Calculated properties

Q: What does rev-vdW-DF2//r2SCAN+rVV10 give for the ZrN(100) surface carrying 9.5 adsorbed hydrogen atoms per nm², with no adsorbates beforehand (0.84 nm² supercell)?
A: The work function is 4.86 eV and the ΔWF vs. unmodified surface is 2.14 eV.

Task: estimate the RPBE//r2SCAN+rVV10 result for I-adsorbed Nb(110) (θ = 3.3 I/nm², initially adsorbate-free surface) (0.92 nm² supercell) (remark: r2SCAN+rVV10 missed its lab check on level shifts).
Answer: work function 3.81 eV and ΔWF vs. unmodified surface -0.57 eV

Q: What does rev-vdW-DF2 give for atomic H adlayer on Rh(100) (supercell area of 1.16 nm²)?
A: The work function Φ at 7.7 nm⁻² is 5.62 eV, the mean atoms-in-molecules (Bader) net charge per adsorbate at 7.7 per square nanometre is -0.14 e, the work function Φ at 10.3 nm⁻² is 5.69 eV, the mean atoms-in-molecules (Bader) net charge per adsorbate at 10.3 per square nanometre is -0.14 e, the work function Φ at 13.8 nm⁻² is 5.87 eV and the mean atoms-in-molecules (Bader) net charge per adsorbate at 13.8 per square nanometre is -0.12 e.

Task: estimate the rev-vdW-DF2 result for atomic Si adlayer on Ir(100) (supercell area of 1.19 nm²).
Answer: work function Φ at 6.7 nm⁻² 4.82 eV, mean atoms-in-molecules (Bader) net charge per adsorbate at 6.7 per square nanometre 0.90 e, work function Φ at 10.1 nm⁻² 5.05 eV, mean atoms-in-molecules (Bader) net charge per adsorbate at 10.1 per square nanometre 0.71 e, work function Φ at 16.8 nm⁻² 4.64 eV and mean atoms-in-molecules (Bader) net charge per adsorbate at 16.8 per square nanometre 0.58 e

Task: estimate the RPBE on rescaled r2SCAN geometries result for an unsupported nanowire of diameter 0.45 nm with its axis along [0001], made of IrAl₃ (P6₃/mmc, no. 194) (8 atoms per unit cell, composition Al₆Ir₂) (remark: this method missed its lab check on elements' work functions; partly reconstructed from the ideal cut; run without spin, though it may be magnetic).
Answer: work function 4.04 eV

Task: estimate the r²SCAN result for an unsupported 2.23-nm-thick nanosheet with (100) faces, made of tantalum monocarbide (TaC) (Fm3̄m, no. 225) (10-layer slab) (remark: this method missed its lab check on elements' work functions).
Answer: work function 3.63 eV

Q: What does rev-vdW-DF2//r2SCAN+rVV10 give for N-adsorbed Mo(211) (θ = 1.0 N/nm², initially adsorbate-free surface) (0.97 nm² supercell) (remark: r2SCAN+rVV10 missed its lab check on level shifts; r2SCAN+rVV10's magnetism here may be an artefact)?
A: The work function is 4.45 eV and the ΔWF vs. unmodified surface is 0.09 eV.

Task: estimate the rev-vdW-DF2 result for an adlayer of CO on the Al-terminated (100) surface of NiAl (supercell area of 1.0 nm²).
Answer: work function Φ at 5.0 nm⁻² 4.93 eV, mean atoms-in-molecules (Bader) net charge per adsorbate at 5.0 per square nanometre -2.60 e, work function Φ at 10.0 nm⁻² 5.37 eV, mean atoms-in-molecules (Bader) net charge per adsorbate at 10.0 per square nanometre -0.59 e, work function Φ at 12.1 nm⁻² 5.38 eV and mean atoms-in-molecules (Bader) net charge per adsorbate at 12.1 per square nanometre -0.54 e

Task: estimate the PBEsol on rescaled r2SCAN geometries result for an unsupported nanowire of diameter 0.97 nm with its axis along [100], made of AlMo₃ (Pm3̄n, no. 223) (24 atoms per unit cell, composition Al₆Mo₁₈) (remark: this method missed its lab check on elements' work functions).
Answer: work function 4.23 eV

Task: estimate the r²SCAN result for a free-standing 0.79 nm diameter [0001] nanowire of Ti (P63/mmc) (13 atoms per repeat) (remark: this method missed its lab check on elements' work functions; partly reconstructed from the ideal cut; magnetic here, unlike the bulk, perhaps spuriously).
Answer: work function 3.36 eV

Q: What does r²SCAN give for an unsupported 0.68-nm-thick nanosheet with (112̄0) faces, made of ruthenium metal (Ru) (P6₃/mmc, no. 194) (5 atomic layers thick, top surface covered by an ordered hydrogen overlayer at 5 atoms nm⁻²) (remark: this method missed its lab check on elements' work functions; magnetic here, unlike the bulk, perhaps spuriously)?
A: The average work function of the top and bottom surfaces is 4.64 eV.